Computed values

[r2SCAN] Pr₂Co₂SiC (Immm, orthorhombic) (remark: The state that began with all its spins parallel has moments of quite other sizes, and lies 18 meV per spin above this order in r2SCAN, which is far less than in the model. So its spins don't follow the model, and none of these values can be relied on): Curie-Weiss temperature Θ_CW (4f moments not included) = -75 K
[r2SCAN] LaCeCu2O2S2 (P4mm): nearest-neighbour Ce–O distance = 2.33 angstrom, nearest-neighbour La–O distance = 2.36 angstrom, nearest-neighbour Cu–S distance = 2.39 angstrom